Ni4InSb (space group Cmcm) was studied in MACE-MPA-0 (machine-learned potential), where its wavenumber of the lowest-lying optical phonon at the Brillouin zone centre (negative if imaginary) equals 70.82 cm-1.
Within SevenNet-0 (machine-learned potential), AuAg4In (space group Cmmm) is found to have a wavenumber of the lowest-lying optical phonon at the Brillouin zone centre (negative if imaginary) of 50.96 cm-1.
Within PET-OMat-S (machine-learned potential), V5Cr (space group Cmmm) is found to have a wavenumber of the lowest-lying optical phonon at the Brillouin zone centre (negative if imaginary) of 155.4 cm-1.
YScCu2 (space group P4/mmm) was studied in PET-OMat-S (machine-learned potential), where its wavenumber of the lowest-lying optical phonon at the Brillouin zone centre (negative if imaginary) equals 100.9 cm-1.
Within SevenNet-0 (machine-learned potential), Cu2GeS3 (space group Cmc21) is found to have a wavenumber of the lowest-lying optical phonon at the Brillouin zone centre (negative if imaginary) of 57.70 cm-1.
Zr4NbN4 (space group I4/m) was studied in PET-MAD-S 1.6 (machine-learned potential), where its wavenumber of the lowest-lying optical phonon at the Brillouin zone centre (negative if imaginary) equals 152.7 cm-1.
FrSnTe3 (space group P-1) was studied in PET-MAD-S 1.6 (machine-learned potential), where its wavenumber of the lowest-lying optical phonon at the Brillouin zone centre (negative if imaginary) equals 15.25 cm-1.
CoPt2Ni4 (space group R3m) was studied in EAM (force field), where its wavenumber of the lowest-lying optical phonon at the Brillouin zone centre (negative if imaginary) equals 40.77 cm-1.